First-principles data

Q: What does GGA-PBE give for NbNi3B4 (space group No. 176)?
A: The magnetic moment is 0.00 μB per atom.

Task: estimate the r²SCAN result for Pd3Zn4 (space group R-3m).
Answer: magnetic moment 0.00 μB per atom

Task: estimate the r²SCAN+U result for Cs3Co4O8 (space group No. 81).
Answer: magnetic moment 0.07 μB per atom

Q: What does r²SCAN give for RuSi3C2 (space group No. 115)?
A: The magnetic moment is 0.00 μB per atom.

Task: estimate the GGA-PBE result for Ni2BeSi2 (space group No. 164).
Answer: magnetic moment 0.00 μB per atom

Q: What does r²SCAN give for CdAl2S4 (space group No. 112)?
A: The magnetic moment is 0.00 μB per atom.

Task: estimate the r²SCAN+rVV10 result for HeAlF3 (space group No. 189).
Answer: magnetic moment 0.00 μB per atom

Q: What does r²SCAN give for CaCo2Zn3 (space group No. 191)?
A: The magnetic moment is 0.00 μB per atom.